{"compound": "Tl4IrS4", "space_group": "C2/m, #12", "method": "HSE06", "remark": "without LO-TO splitting", "highest optical phonon frequency at Γ [cm⁻¹]": 339}
{"compound": "K2Al2S3Te", "space_group": "C2", "method": "PBEsol", "remark": "without LO-TO splitting", "highest optical phonon frequency at Γ [cm⁻¹]": 441}